First-principles data

- rhombohedral NbLaCa₂O₆ (space group R3): mBEEF mean atomic volume 14.7 Å3/atom
- orthorhombic ordered Cs₀.₅Rb₁.₅PtH₂ (space group Amm2): HISS polycrystalline shear modulus in the Voigt-Reuss-Hill approximation 7.91 GPa, Young's modulus (Voigt–Reuss–Hill average) 20.45 GPa, ω_max(Γ) of the simulation cell 2002 cm^-1, Poisson's ratio (Voigt–Reuss–Hill average) 0.292, vL (polycrystal) 2.242 km/s, transverse acoustic velocity vT in polycrystalline form 1.216 km/s
- orthorhombic NiCoNbSi₂ (space group F222): LDA (VWN) magnetic moment 0.00 μ_B/atom
- Zr5Nb3Pd2 (space group Amm2): PBEsol theoretical density 8.263 g cm⁻³, mean nearest-neighbour (NN) spacing 2.858 Å, lattice parameter a 3.893 Å, cell length b 4.411 Å, c-axis length 22.18 Å, Nb–neighbour distance averaged over the 14 closest atoms 3.170 Å
- orthorhombic NOF (space group P2₁2₁2₁): rVV10 d_max from F to its first coordination shell 1.847 Å
- orthorhombic Pd₂NiO₄ (space group Cmmm): HSE06 (remark: doubtful: it relaxed to a cell whose proportions differ from the given one's by over 8%) heat of formation -0.25 eV/atom
- orthorhombic Zr₃MgN (space group Pmmm), P = 8 GPa: PBEsol lowest optical phonon frequency at Γ (imaginary shown as negative) 136.2 cm^-1
- KNaBa2Br6 (space group R3): HSE06 calculated minimum vertical band gap 5.699 eV
- CaGa2SiN4 (space group I-42m): HSE03 calculated E_gap 2.89 eV
- tetragonal Ga₂Zn₂Y (space group I4/mmm): HSE06 lowest optical phonon frequency at Γ (imaginary shown as negative) 78.70 cm^-1
- tetragonal Au₂Sr₂SSeF₂ (space group P4mm): SevenNet-l3i5 (machine-learned potential) mean atomic volume 19.8 Å3/atom
- rhombohedral ZnSrO₂ (space group R3̄m): PBEsol lowest optical phonon frequency at Γ (imaginary shown as negative) 117.6 cm^-1